DFT results

HSE run on tetragonal Ru2 Ti3 (P4/mmm, no. 123), neutral Ru antisite on the Ti site (site 2 of 4), 40-atom host supercell finished: density of states within about 0.4 eV of the Fermi energy = 0.371 states/eV per atom
r²SCAN run on orthorhombic Cu3 Pd4 V1 (Pmma, no. 51), vanadium-site Nb, site fraction 1/4 (remark: doubtful: the cells may be in different spin or electronic states, so their differences needn't come from the stated change) finished: density of states within about 0.4 eV of the Fermi energy = 0.536 states/eV per atom, total spin moment ms of the cell = 6.61 μ_B
AM05 run on orthorhombic As1 B5 N4 (Imm2, no. 44), B-site Ge (next to 3 N), site fraction 1/25 finished: density of states within about 0.4 eV of the Fermi energy = 0.048 states/eV per atom
LDA (VWN) run on tetragonal Co3 Fe1 Ga4 (P4/mmm, no. 123) finished: density of states within about 0.4 eV of the Fermi energy = 0.764 states/eV per atom, spin polarization near EF = -23.25 %, maximum local spin moment = 1.785 μ_B
HISS run on monoclinic Ir2 Si2 Ta1 Zr1 (P2₁/m, no. 11), Ta-site Nb, site fraction 1/4 finished: density of states within about 0.4 eV of the Fermi energy = 0.350 states/eV per atom
r²SCAN run on trigonal Ir1 Nb1 O9 W1 (P3, no. 143), O-site Cl (next to 1 Ir and 1 W), site fraction 1/27 finished: density of states within about 0.4 eV of the Fermi energy = 0.319 states/eV per atom
HSE run on WMoIrAg (Pmm2), neutral W-on-Ag antisite (next to 4 Ag, 6 Mo and 2 W), 32-atom cell finished: density of states within about 0.4 eV of the Fermi energy = 0.557 states/eV per atom
GGA-PBEsol run on Ba2SrFeO6 (I4/m), Cl substituting for O (site 1 of 2), 1 in 24 finished: density of states within about 0.4 eV of the Fermi energy = 0.471 states/eV per atom, spin polarization near EF = -38.93 %, total spin moment ms of the cell = 15 μ_B, maximum local spin moment = 2.252 μ_B
MS1 run on Ag6GaAl (P4/mmm), Cd substituting for Ag (next to 8 Ag and 4 Ga), 1 in 24 finished: density of states within about 0.4 eV of the Fermi energy = 0.295 states/eV per atom
r2SCAN+D3(BJ) run on orthorhombic Ta1 Te5 (Cmcm, no. 63), neutral Ta antisite on the Te site (2-fold site), 36-atom host supercell finished: density of states within about 0.4 eV of the Fermi energy = 0.396 states/eV per atom
r²SCAN run on monoclinic Cu1 Ir5 Mo1 W5 (Pm, no. 6), W-site Re (site 5 of 5), site fraction 1/10 finished: density of states within about 0.4 eV of the Fermi energy = 0.547 states/eV per atom
r2SCAN+rVV10 run on tetragonal Mn1 Rh2 Sc1 (P4/mmm, no. 123), Rh-site Ag, site fraction 1/16 finished: density of states within about 0.4 eV of the Fermi energy = 0.365 states/eV per atom, spin polarization near EF = 24.47 %, total spin moment ms of the cell = 36.12 μ_B, maximum local spin moment = 4.066 μ_B
DFT-LDA run on tetragonal Al2 Y1 Zn2 (I4/mmm, no. 139), Al-site Ga, site fraction 1/10 finished: density of states within about 0.4 eV of the Fermi energy = 0.277 states/eV per atom
HSE run on fluorite-type platinum dialuminide, Al-site Co, site fraction 1/16 finished: density of states within about 0.4 eV of the Fermi energy = 0.343 states/eV per atom, spin polarization near EF = -1.89 %, total spin moment ms of the cell = 2.211 μ_B, maximum local spin moment = 2.160 μ_B
r²SCAN run on hexagonal Au2 Ga2 In1 (P6₃/mmc, no. 194) finished: density of states within about 0.4 eV of the Fermi energy = 0.310 states/eV per atom
OFR2 run on tetragonal Pd1 Rh2 Se4 (I4₁/amd, no. 141), neutral Rh monovacancy, 28-atom host supercell finished: density of states within about 0.4 eV of the Fermi energy = 0.598 states/eV per atom
mBEEF run on L10 manganese aluminum, Mn-site Au, site fraction 1/16 finished: density of states within about 0.4 eV of the Fermi energy = 0.534 states/eV per atom, spin polarization near EF = -38.92 %, maximum local spin moment = 3.038 μ_B
r²SCAN run on monoclinic Mo1 Ru5 Ta2 W2 (P2/m, no. 10) finished: density of states within about 0.4 eV of the Fermi energy = 0.607 states/eV per atom
BEEF-vdW run on Y2Pt2Sn (P4/mbm), Fe substituting for Pt, 1 in 12 finished: density of states within about 0.4 eV of the Fermi energy = 0.569 states/eV per atom, spin polarization near EF = -12.07 %, total spin moment ms of the cell = 1.888 μ_B, maximum local spin moment = 2.142 μ_B
HSE run on monoclinic B1 In1 Ir1 Ni2 (P2/m, no. 10), B-site C, site fraction 1/6 finished: density of states within about 0.4 eV of the Fermi energy = 0.340 states/eV per atom
GGA-PBEsol run on tetragonal Al5 Ca1 Rh1 (P4/mmm, no. 123), Ca-site Zr, site fraction 1/4 finished: density of states within about 0.4 eV of the Fermi energy = 0.300 states/eV per atom
GGA-PBEsol run on rhombohedral C1 Hf2 Mg1 (R3̄m, no. 166), C-site Si, site fraction 1/13 finished: density of states within about 0.4 eV of the Fermi energy = 0.475 states/eV per atom
r²SCAN run on tetragonal Au4 In1 Zn3 (P4/mmm, no. 123), neutral Zn antisite on the Au site, 32-atom host supercell finished: density of states within about 0.4 eV of the Fermi energy = 0.231 states/eV per atom
r²SCAN run on orthorhombic Cu5 Ni1 (Amm2, no. 38) finished: density of states within about 0.4 eV of the Fermi energy = 0.496 states/eV per atom